When an aluminum vacancy neighboring magnesium replacing aluminum in α-Al2O3 (energetically preferred configuration in each charge state) is calculated with DD-r2SCAN (remark: the spin is unsure; the supercell may bias an open shell's anisotropy; not checked against measurements), the linear strain dependence of the formation energy under in-plane biaxial tension on (001), defect charge -1, Fermi level pinned at the valence band edge is -301 meV/%, the minimum ∂E_form/∂ε over orientations, uniaxial tension along [100] with lateral relaxation, charge state -1, Fermi level at Ev is -128 meV/% and the formation energy change per unit tensile strain under [100] uniaxial stress, highest value over orientations, q = -1, EF at the valence band maximum is -64 meV/%.